Computed values

Crystal  Symmetry  Theory  Result
Li2MnGeO4  Pmn21  r2SCAN+U  mean atomic spin moment of manganese including its induced spin density 5 μB
orthorhombic Cs<sub>2</sub>RhO<sub>3</sub>  Cmcm  r2SCAN+rVV10  mean atomic spin moment of rhodium including its induced spin density 1 μB
AgPdCl2F4  P-1  DFT (r2SCAN)  mean atomic spin moment of silver including its induced spin density 0.98 μB
monoclinic Ba<sub>3</sub>CrTa<sub>2</sub>O<sub>9</sub>  C2/m  r2SCAN+U  mean atomic spin moment of chromium including its induced spin density 4 μB
TiVZn2  P4/mmm  DFT (r2SCAN)  mean atomic spin moment of vanadium including its induced spin density 1.15 μB
monoclinic Fe(SeO<sub>4</sub>)F  C2/c  r2SCAN+U  mean atomic spin moment of iron including its induced spin density 5 μB
FrFeVF6  Imma  r2SCAN+U  mean atomic spin moment of iron including its induced spin density 4 μB; mean atomic spin moment of vanadium including its induced spin density 2 μB
Rb2VS3  Cmcm  r2SCAN+rVV10  mean atomic spin moment of vanadium including its induced spin density 1 μB